1. α-cristobalite SiO2(101) with 4.9 single silanols per nm², band of the O-H stretch of weakly hydrogen-bonded OH bonded to Si (2 modes per cell) at the reacting site after the step Al-O-H* + HfCl4 → Al-O-HfCl3* + HCl (earlier: AlMe3 monomer binds at O-H and loses Me as CH4, then H2O replaces the grafted group's Me with OH, releasing CH4 (twice)), 1.6 nm² cell: r²SCAN+rVV10 (remark: such values missed their lab check in r2SCAN+rVV10; the product may have lower forms) harmonic vibrational frequency of the band's lowest mode 3763 cm-1, maximum harmonic wavenumber among the band's modes 3767 cm-1